Calculated properties

[optB88-vdW] La2IrCuC in P4/mmm (remark: doubtful: it includes the strain energy of another functional's geometry): formation energy = -0.44 eV per atom
[HSE] Cd2OSe in I-42d: formation energy = -0.84 eV per atom
[WC] CuAgCd₂Ga₂Se₆ in #1 (remark: doubtful: it includes the strain energy of another functional's geometry): formation energy = -0.45 eV per atom
[r2SCAN+rVV10] Ta2VFe2Co in C2/m (remark: doubtful: it includes the strain energy of another functional's geometry): formation energy = -0.12 eV per atom
[DFT-LDA] Na2Li2Ca4SbAsP2 in Pm (remark: doubtful: it includes the strain energy of another functional's geometry): formation energy = -0.89 eV per atom
[r²SCAN] Pt-Ag-Au compound Pt₂AgAu in #10: formation energy = -0.05 eV per atom
[GGA-PBEsol] Ti-Ta-W-Mo compound TiTaWMo in #47: formation energy = -0.06 eV per atom
[PET-OMat-S (machine-learned potential)] Ba₂ZnCuP₂ (barium zinc copper phosphide) in #187: formation energy = -0.70 eV per atom
[r2SCAN+rVV10] NiAsS in Pmn21: formation energy = -0.44 eV per atom
[GGA-PBEsol] Ca₃InO (calcium indium oxide) in #221: formation energy = -1.47 eV per atom
[DFT-LDA] In₃Ga₃S₃Te₂Se in #157: formation energy = -0.44 eV per atom
[r2SCAN+rVV10+SOC] K₄CaSnSe₂Te₂ in #6: formation energy = -1.16 eV per atom
[SevenNet-0 (machine-learned potential)] Sr-Au-Ga compound Sr₂AuGa₃ in #187: formation energy = -0.57 eV per atom
[GGA-PBEsol] cubic antiperovskite Ca₃SnO: formation energy = -1.71 eV per atom
[SevenNet-l3i5 (machine-learned potential)] YNiZn4 in R3m: formation energy = -0.32 eV per atom
[GGA-PBEsol] ZnCd₄S₂Te₃ in #160: formation energy = -0.45 eV per atom